Computed values

At the r²SCAN+rVV10 level, Ag2FeGaTe4 [P-4m2] shows an atomic volume of 29.5 Å^3/atom.
According to r²SCAN+rVV10, La2CoTiS5 [Pmc21] has an atomic volume of 19.9 Å^3/atom.
At the DFT-r2SCAN level, Mn2Pd [Cmcm] shows an atomic volume of 14.8 Å^3/atom.
At the r²SCAN+rVV10 level, ordered Cd0.5Zn0.5SnSb2 [P21] shows an atomic volume of 28.3 Å^3/atom.